Simulation summary

With GGA-PBEsol, we obtain for antiperovskite Ba<sub>3</sub>SnO (space group Pm-3m) a Hill-averaged shear modulus G<sub>H</sub> of 27.52 GPa, a Young's modulus (Voigt–Reuss–Hill average) of 67.53 GPa, a C11 of 76.72 GPa, a C12 of 23.48 GPa, a C44 of 28.14 GPa and a Hill-averaged Poisson ratio of 0.227.
Calculations on VTi<sub>3</sub>C<sub>4</sub> (space group I4/mmm) with r2SCAN meta-GGA yield a formation energy per atom of -0.93 eV/atom.
With r2SCAN meta-GGA, we obtain for Ba<sub>4</sub>AsBrCl<sub>4</sub> (space group Cm) an ω<sub>max</sub>(Γ) of the simulation cell of 187.9 1/cm and an enthalpy of mixing ΔH<sub>mix</sub> from the Immm end members Ba<sub>4</sub>AsBr<sub>5</sub> and Ba<sub>4</sub>AsCl<sub>5</sub> of 2.824 meV atom⁻¹.
Calculations on YHf<sub>2</sub> (space group R-3m) with rSCAN yield a density of states within about 0.2 eV of the Fermi energy of 1.098 states/eV per atom and a mean carrier speed at the Fermi energy of 2.916 10⁵ m/s.